When tetragonal CrFe$_2$Ni$_5$ [I4/mmm] is calculated with PET-OMat-S (machine-learned potential), the ΔE$_f$ is 0.0 eV/atom.
We ran OFR2 on orthorhombic Sr$_3$Zn$_2$Sn$_2$ [Immm] (remark: doubtful: it includes the strain energy of another functional's geometry) and found that its ΔE$_f$ is -0.6 eV/atom.
We ran rev-vdW-DF2 on Zr2MoTe6 [C2/m] and found that its ΔE$_f$ is -0.6 eV/atom.
When CsVCl6 [C2/m] is calculated with r²SCAN, the ΔE$_f$ is -1.5 eV/atom.
We ran r²SCAN+D3(BJ) on orthorhombic Hf$_3$Zr$_2$TiAg$_6$ [Cmm2] (remark: doubtful: it includes the strain energy of another functional's geometry) and found that its ΔE$_f$ is -0.1 eV/atom.
We ran vdW-DF2 on tetragonal Sc$_5$Co$_4$Ga [P4/mmm] and found that its ΔE$_f$ is -0.5 eV/atom.
When trigonal Hf$_4$Si$_2$CO [P-3m1] is calculated with SOGGA, the ΔE$_f$ is -1.2 eV/atom.
We ran SevenNet-l3i5 (machine-learned potential) on scheelite-type SrZnF$_4$ and found that its ΔE$_f$ is -3.2 eV/atom.
We ran SevenNet-l3i5 (machine-learned potential) on tetragonal tricobalt phosphide [I-4] and found that its ΔE$_f$ is -0.4 eV/atom.
When monoclinic Nb$_2$As$_2$P [Cm] is calculated with PET-OMat-S (machine-learned potential), the ΔE$_f$ is -0.5 eV/atom.
When monoclinic C$_{10}$Br$_8$ [P2$_1$/c] is calculated with SOGGA (remark: doubtful: it includes the strain energy of another functional's geometry), the ΔE$_f$ is 0.2 eV/atom.
We ran HSE06 on tetragonal Co$_2$TiSi$_2$ [I4/mmm] and found that its ΔE$_f$ is -0.5 eV/atom.
When tetragonal Ni$_3$Cu [I4/mmm] is calculated with r²SCAN, the ΔE$_f$ is 0.1 eV/atom.
We ran PBEsol on cubic Ti$_6$NiAl [Pm-3] and found that its ΔE$_f$ is -0.2 eV/atom.
We ran r²SCAN+rVV10 on trigonal BaSrO$_2$ [P-3m1] (remark: doubtful: it includes the strain energy of another functional's geometry) and found that its ΔE$_f$ is -2.9 eV/atom.
When Sr2CaIrO6 [P21/c] is calculated with MACE-MPA-0 (machine-learned potential) (remark: not the ground state), the ΔE$_f$ is -2.3 eV/atom.
We ran MACE-MPA-0 (machine-learned potential) on rhombohedral Ti$_2$GaN [R-3m] and found that its ΔE$_f$ is -1.2 eV/atom.
When rhombohedral Co$_2$Pt$_3$ [R-3m] is calculated with r²SCAN, the ΔE$_f$ is 0.0 eV/atom.
When monoclinic Mn$_5$Au$_7$ [C2/m] is calculated with PBEsol, the ΔE$_f$ is 0.0 eV/atom.
We ran r²SCAN on orthorhombic FeCoNi$_{14}$ [Amm2] and found that its ΔE$_f$ is 0.0 eV/atom.
When tetragonal SrLa$_3$Mg$_4$ [I4/mmm] is calculated with PBEsol, the ΔE$_f$ is -0.1 eV/atom.
When Ca3Ag3As2Sb [P-62m] is calculated with PBEsol, the ΔE$_f$ is -0.8 eV/atom.
We ran HSE06 on trigonal Al$_2$Bi$_2$Se$_5$ [P-3m1] (remark: doubtful: it includes the strain energy of another functional's geometry) and found that its ΔE$_f$ is -0.5 eV/atom.
We ran PBEsol on monoclinic Zr$_2$Ta$_2$NbFe [C2/m] and found that its ΔE$_f$ is -0.1 eV/atom.